DFT results

zirconium disilicide (Cmcm), Zn diffusion by exchange with a vacancy, on Si's site, paired with a Si vacancy, axes c < a < b by optB86b-vdW on r²SCAN geometries (remark: not checked against measurements) → solute-vacancy binding energy (positive if they attract) -0.13 eV
ruthenium monosilicide (Pm3̄m), Mn diffusion by exchange with a vacancy, occupying the Si lattice site, associated with a missing Si atom by optB86b-vdW on r²SCAN geometries (remark: not checked against measurements; may not be converged with the cell's size) → solute-vacancy binding energy (positive if they attract) -0.04 eV
RuAl (Pm-3m), Nb migration by the vacancy mechanism, starting from Nb on Ru's site and a vacancy of Ru, whose lowest pair has Nb moved to Al's site by optB86b-vdW on r²SCAN geometries (remark: not checked against measurements; the host rearranges differently round the pair and the lone vacancy) → solute-vacancy binding energy (positive if they attract) 0.54 eV
RhSi (Pnma), Ru migration by the vacancy mechanism, on Rh's site, paired with a vacancy of Rh, axes b < a < c by RPBE on r²SCAN geometries (remark: not checked against measurements) → solute-vacancy binding energy (positive if they attract) 0.08 eV
divanadium nitride (P3̄1m), Mo diffusion by exchange with a vacancy, occupying the V lattice site, associated with a missing V atom by optB86b-vdW on r²SCAN geometries (remark: not checked against measurements) → solute-vacancy binding energy (positive if they attract) 0.22 eV
niobium trialuminide (I4/mmm), Fe diffusion by exchange with a vacancy, occupying the Al lattice site, associated with a missing Al atom by optB86b-vdW on r²SCAN geometries (remark: not checked against measurements) → solute-vacancy binding energy (positive if they attract) 0.00 eV
Ta2C (P-3m1), Ir migration by the vacancy mechanism, on Ta's site, paired with a vacancy of Ta by RPBE on r²SCAN geometries (remark: not checked against measurements; the host rearranges differently round the pair and the lone vacancy) → solute-vacancy binding energy (positive if they attract) 0.69 eV
zirconium monocarbide (Fm3̄m), Hf diffusion by exchange with a vacancy, occupying the Zr lattice site, associated with a missing Zr atom by DFT-r2SCAN (remark: not checked against measurements; a lower resting form isn't counted) → solute-vacancy binding energy (positive if they attract) 0.03 eV
RuTi (Pm3̄m), Cr diffusion by exchange with a vacancy, occupying the Ti lattice site, associated with a missing Ti atom by DFT-r2SCAN (remark: not checked against measurements) → solute-vacancy binding energy (positive if they attract) 0.07 eV
pentatitanium trisilicide (P6₃/mcm), Sb diffusion by exchange with a vacancy, from substitutional Sb on the Ti sublattice plus an Ti vacancy, the most stable pair having Sb on an Si site by optB86b-vdW on r²SCAN geometries (remark: not checked against measurements; the host rearranges differently round the pair and the lone vacancy) → solute-vacancy binding energy (positive if they attract) 0.41 eV
VN (P-6m2), Y migration by the vacancy mechanism, on V's site, paired with a vacancy of V by optB86b-vdW on r²SCAN geometries (remark: not checked against measurements; a structure wasn't relaxed in its final electronic state) → solute-vacancy binding energy (positive if they attract) 1.32 eV
TaB2 (P6/mmm), In migration by the vacancy mechanism, on Ta's site, paired with a vacancy of Ta by RPBE on r²SCAN geometries (remark: not checked against measurements) → solute-vacancy binding energy (positive if they attract) 0.18 eV